{"compound": "InGaZnO4 (amorphous, low density, 5.53 g/cm³)", "system": "O atom (bonded to 3 Ga; 2.73 Å from the defect) at an O vacancy holding one H (charge +1; as H on metal; the missing O was bonded to 1 In and 2 Ga; nearest metals Ga at 1.7 Å, In at 2.2 Å, Ga at 2.5 Å, Zn at 3.0 Å and Ga at 3.5 Å)", "method": "DFT-r2SCAN", "remark": "not checked against measurements; a learned potential made the glass; without the cell's charged background, about 0.2 eV higher per unit of positive charge; with the core hole its sign may differ", "initial-state contribution to the O 1s binding energy shift from the average over O atoms in the defect-free film [eV]": 0.82, "O 1s BE shift (initial state only, same atom, defective minus pristine) [eV]": 0.06}